Within DD-r²SCAN, a Ti dopant on a Ge site (Ti(Ge)) in alpha-quartz GeO2 (P3121) (μ_tot(q = +1) = 1 μB, μ_tot(q = 0) = 0 μB) (remark: the same atoms are lower as another defect; such values missed their lab check) is found to have an Eem for electron capture at q = +1 (vertical, if radiative) of 4.71 eV, a vertical photoionisation energy for electron release from charge state 0 of 7.68 eV, a vertical PL energy, valence band hole captured by the defect at q = 0 of 0.15 eV and an E_opt (vertical), hole photoionization to the valence band from charge +1 of 3.12 eV. AlH2Cl* → AlH2* + Cl* on Al/Cu-terminated η2-CuAl(001) (axes b < c < a) was studied in optB88-vdW//rev-vdW-DF2 (remark: this method puts whole depositions too far uphill), where its ΔrE for separately adsorbed species equals 0.00 eV. Within RPBE on r²SCAN+rVV10 geometries, (001)-oriented polar orthorhombic Hf0.5Zr0.5O2 (space group Pca2_1) between short-circuited (110)-oriented molybdenum electrodes (8 cation planes thick, ordered alloy, bcc Mo strained to fit the film, single domain, polarization counted from cubic fluorite, with In in place of all the outermost cations and 1/2 O removed for each outermost cation at its top interface) (remark: not checked against measurements; an interface reacted) is found to have a Δ[(φn,top + φn,bottom)/2] between polarization states (up − down) of -0.32 eV and an energy asymmetry between the polar states, E(Pup) − E(P_down) of -1.02 J m-2. Within r²SCAN+rVV10, the band of the O-H stretch of weakly hydrogen-bonded OH bonded to Si (the higher in wavenumber of 2 such; 3 modes per cell) at the reacting site before the step O-H* + HfCp2Cl2 → O-Hf(C5H5)2Cl* + HCl on α-cristobalite SiO2(101) with 4.9 single silanols per nm² (1.6 nm² cell) is found to have a d_avg of the bonds involved in the stretching mode of 0.964 Å, a Cartesian interatomic force constant along the bond of 48.9 eV/Å² and a HB length (H...O) of 2.55 Å. pyridine adsorbed on hydroxylated monoclinic ZrO2(-111), with 2.3 terminal OH, 2.3 bridging OH and 2.3 H2O per nm² (molecularly adsorbed at 0.75 per nm²) was studied in r²SCAN+rVV10, where its total Bader charge summed over the adsorbate atoms, net of nuclear charge equals 0.07 e and its VL shift upon adsorption equals -0.84 eV. an adsorbed H atom on the Si-terminated TaSi2(10-12) surface precovered with 7.9 N atoms/nm² (1.53 nm² of surface per periodic cell) was studied in rev-vdW-DF2 (remark: the surface itself rearranges; the search may have missed a lower arrangement of the layer; may include a further rebuilding of the surface), where its q_Bader(ads) equals -0.65 e, its Δφ on adsorption equals -0.08 eV and its highest harmonic wavenumber of the adsorbate equals 2137 cm⁻¹. Within r²SCAN molecular dynamics, the recoil ejection of H from the surface of (100) face of silicon, 2×1 reconstructed and covered with one hydrogen per dimer atom, after gaining 0.8 HF units per square nanometer (3.705 eV H recoil perpendicular to and away from the surface, site 0.01 Å below the outermost atom, 1 H–Si surface bond, cell area 1.18 nm², 0 K, one run) is found to have a restoring force F acting on the recoiling H atom at 2.13 fs of 2.90 eV/Å, a restoring force F acting on the recoiling H atom at 4.93 fs of 2.40 eV/Å, a restoring force F acting on the recoiling H atom at 9.13 fs of 0.81 eV/Å and a restoring force F acting on the recoiling H atom at 15.16 fs of 0.34 eV/Å. grain boundary diffusion of Mo along the Σ5 (310)[001] symmetric tilt grain boundary in fcc Rh was studied in r2SCAN meta-GGA (remark: this method missed its lab check), where its relative energy of substitutional Mo, referenced to the most stable Mo state there equals 0.00 eV and its excess energy of interstitial or interstitialcy Mo over the most favorable Mo state there equals 1.18 eV. Within r²SCAN+rVV10, the reaction Si-C + CH3OH → Si-OCH3 + H-C of one molecule with one Si-C bond in Si32C16O48H32 model of organosilicate glass (SiCOH) in which one bridge in four is CH2 (unreacted molecule next to one representative bond, d(Si–C) = 1.86 Å, attacked Si bound to 2 O + 2 C, leaving C to 2 H + 2 Si, angles to the bond at C = 108°, 110°, 118°) (remark: the glass is a bond-switching model) is found to have a leaving-group distance d(Si–C_lg) at the attacked Si of 1.85 Å, a d(Si–O) between the attacked atom and the O from the molecule of 4.40 Å, an interatomic distance between the reacting molecule's O and the migrating H of 0.97 Å and a distance between the leaving-group carbon and the transferring hydrogen of 4.04 Å. Within r2SCAN meta-GGA, an O atom (bonded to 3 In and 1 Zn; 2.67 Å from the defect) at an O vacancy (charge 0; the missing O was bonded to 2 In, 1 Ga and 1 Zn; nearest metals Zn at 1.6 Å, Ga at 1.7 Å, In at 2.4 Å, In at 2.6 Å and In at 3.5 Å) in amorphous mixed oxide of indium, gallium and zinc in the atomic proportions 2:3:1 (remark: not checked against measurements; a learned potential made the glass; with the core hole its sign may differ) is found to have an O 1s XPS binding energy shift (initial-state approximation) referenced to the mean of all O sites in the defect-free film of 0.25 eV and an O 1s binding energy shift in the initial-state approximation, relative to the same atom without the defect of -0.02 eV. the Cu(111)/Si-terminated 3C-SiC(111) coincidence interface containing W (solute on the most compressed Cu site, one per 0.72 nm², 13:9 cell match, 13.9° rotation, SiC strain -1.4% and -1.4%) was studied in r2SCAN meta-GGA (remark: not checked against measurements; an idealized interface, with no sites tried inside the SiC), where its ΔE_seg (bulk Cu substitutional reference, negative = exothermic segregation) equals -0.29 eV. Within r2SCAN meta-GGA, an H atom (neighbours Ga at 1.57 Å (which has 4 O), In at 2.08 Å (5 O); nearest O at 2.54 and 2.56 Å) at interstitial H (charge -1; as H on metal; nearest metals Ga at 1.6 Å, In at 2.1 Å, Ga at 3.0 Å, Ga at 3.0 Å and Ga at 3.3 Å) in amorphous In-Ga oxide (In:Ga = 1:5) (remark: such values missed their lab check, which had only other elements; a learned potential made the glass; usually not the lowest form at this charge) is found to have a C_Q(²H) of 0.073 MHz and a quadrupolar asymmetry of 0.41. Within rev-vdW-DF2//r²SCAN+rVV10, the reaction Zr(acac)2* + F* + Hacac(g) → Zr(acac)3* + HF(g) at a top Zr atom (originally bonded to 6 F) on amorphous ZrF4 (1.39 nm² cell) (remark: not checked against measurements; a state may be metastable; crowded by its periodic images; one site of one small amorphous model) is found to have a reaction energy for uptake of the ligand of 0.80 eV. perovskite BaTiO3 with 1 La_Ba and 1 Na_Ba substitutions in 8 formula units (lowest-energy configuration found, zero stress, space group Cm, pseudocubic axes with a ≤ b ≤ c) was studied in r²SCAN+rVV10 (remark: not checked against measurements; includes local shifts around the defects), where its average polar displacement of Ti along a equals 0.067 Å, its average b-axis polar displacement of titanium atoms equals 0.100 Å and its mean polar displacement Δ_Ti along c equals 0.100 Å. hexagonal V2AlC (P63/mmc) (MAX phase, uniaxial tension along [10-10], all other stress components relaxed) was studied in r2SCAN meta-GGA, where its lateral strain in the [-12-10] direction at 30% elongation equals -2.0 % and its lateral strain in the [-12-10] direction at 32.5% elongation equals -2.1 %. Within PBE0-D3(BJ)/SMD//B3LYP-D4 with no outer waters, the aqueous conversion of [La(H3SiO4)2(H2O)6]⁺ (square antiprismatic, singlet, ligand bound by 2 O, protonated at O ×6) to [La(H3SiO4)2(H2O)5]⁺ (capped octahedral, singlet, ligand bound by 2 O, protonated at O ×6) (balanced by liquid water; ligand, in any protonation state: silicate) (remark: not checked against measurements) is found to have a standard ΔG at 25 °C of 3.3 kJ/mol. Within HSE06 ΔSCF on r²SCAN geometries, a Zn atom (neighbours O at 1.92, 1.99, 2.06 and 2.27 Å; nearest metal Ga at 2.84 Å; 2.79 Å from the defect) at interstitial H (charge +1; as a hydroxyl; nearest metals Zn at 2.3 Å, Zn at 2.5 Å, Ga at 2.6 Å, Zn at 2.8 Å and Ga at 2.9 Å) in amorphous Ga-Zn oxide (Ga:Zn = 1:2) (remark: not checked against measurements; a learned potential made the glass; includes a lasting rearrangement of the glass; without the cell's charged background, about 0.2 eV higher per unit of positive charge) is found to have a core-electron binding energy shift ΔCEBE of Zn 2p from the Zn mean in the defect-free film of 0.47 eV. the first reaction intermediate in the hydrolytic scission of the Si–Ge linkage of Si(GeH3)(OH)2–GeH3 (modelling SiGe) by H2O in water (4 further explicit waters, in pure water, associative path; at this point: adduct) was studied in B3LYP-D4/C-PCM, where its Si–Ge distance to the leaving group equals 2.520 Å. Within PW6B95-D3(BJ)//ωB97X-D3(BJ), the gas-phase abstraction Ti(CH3CH(CH3)O)4 + CH3 → Ti(CH3CH(CH2)O)(CH3CH(CH3)O)3 + CH4 (remark: the same calculation in ωB97M-V missed its lab check on transition metals' reaction enthalpies) is found to have a ΔH_rxn at 298 K of -11.0 kJ/mol. Within TASK on r²SCAN geometries, the P63mc phase of AlN incorporating 1.3×10²¹ B atoms per cm³ in place of 2.78% of its Al atoms (periodic neutral impurities, r2SCAN lattice of the undoped host, spin-orbit coupling neglected) (remark: not checked against measurements) is found to have a conduction band velocity normalized to the undoped band's at the level one electron per dopant would reach (corrected for the dopant array's band folding) of 0.90, a retained spectral weight (unfolded conduction band, at the level for 1 electron/dopant) of 79 %, a B character of the conduction band at the Fermi level corresponding to one electron per dopant of 6.0 % and a replaced-atom character of the undoped conduction band at the energy corresponding to a filling of one electron per dopant of 1.8 %. Within optB88-vdW//rev-vdW-DF2, CH3CH2OH* → CH2CH2OH* + H* on Mo(110) already carrying 4.5 × 10¹⁴ N(CH3)2/cm² (1.12 nm² of surface per periodic cell) (remark: the same calculation in rev-vdW-DF2 missed its lab check on clean surfaces' barriers; the layer rearranges into a higher form than its reference, and a lower one may exist) is found to have an ETS − EIS, with the adsorbed reactant as initial state of 1.03 eV, a reverse activation barrier from the separately adsorbed products of 1.04 eV and an apparent activation energy relative to the gas-phase reactant of 0.56 eV. Within HSE06-D3(BJ)//r²SCAN+rVV10, the etch step *PH + HCl(g) → Cl (on 1 Ga) + *PH-H (HCl splitting its H-Cl bond; once the site has reacted with 1 HCl) on GaP (110) surface, no adsorbates (simulation cell with a 1.25 nm² cross-section parallel to the surface) (remark: not checked against measurements) is found to have an E_ads before reaction (negative = bound) of -0.84 eV and a reaction energy ΔEr from the isolated reactants to the product of -0.55 eV. An O atom (bonded to 3 Ga; 3.00 Å from the defect) at an O vacancy with one H 4.0 Å away (charge +1; as H on metal; the missing O was bonded to 3 Ga; the metals nearest to the vacant site are Ga at 1.7 Å, Ga at 2.1 Å, Ga at 2.4 Å, Ga at 3.0 Å and Ga at 3.4 Å) in amorphous GaZnO_x (Ga/Zn = 5/1) was studied in r2SCAN meta-GGA (remark: such values missed their lab check; a learned potential made the glass; includes a lasting rearrangement of the glass), where its nuclear quadrupole coupling constant C_Q of ¹⁷O equals 4.41 MHz and its quadrupolar asymmetry equals 0.40. A Zn atom (bonded to 4 O; 2.93 Å from the defect) at an O vacancy (charge +2; the missing O was bonded to 2 In and 2 Zn; nearest metals In at 2.0 Å, In at 2.2 Å, Zn at 2.6 Å, Zn at 2.9 Å and Zn at 3.1 Å) in amorphous mixed oxide of indium, gallium and zinc in the atomic proportions 3:1:1 was studied in r2SCAN meta-GGA (remark: such values missed their lab check; a learned potential made the glass; includes a lasting rearrangement of the glass), where its electric quadrupole interaction constant C_Q(⁶⁷Zn) equals -29.4 MHz and its quadrupolar asymmetry equals 0.48.